When Al2STe2 (space group Imm2, #44) is calculated with DFT (PBEsol), the ε(0) is 10.0.

We ran HSE06 hybrid DFT on TaRh2Cu (space group P4/mmm, #123) (remark: doubtful: it includes the strain energy of another functional's geometry) and found that its formation energy is -0.60 eV per atom.